DFT results

α-cristobalite SiO₂ (101) with silanol number αOH = 4.9 nm⁻² (single silanols), surface O atom (bonded to Si, and to Sn of the adsorbate; 0.4 Å below the adsorbate-free surface's top heavy atom) beside the adsorbed product of the step O-Sn(NMe2)3* + H → O-Sn(NMe2)2(NMeCH2)* + H2 (earlier: Sn(NMe2)4 binds at O-H and loses NMe2 as HNMe2), coverage 0.61 per nm² by HSE06 ΔSCF on r²SCAN+rVV10 geometries (remark: its lab check passed, but had no case like this; the product may have lower forms) -> O 1s core ionization energy (relative to the vacuum level of the surface with no adsorbate, calibrated using one experimental peak) 537.04 eV, ΔBE(O 1s) vs. the substrate peak -0.91 eV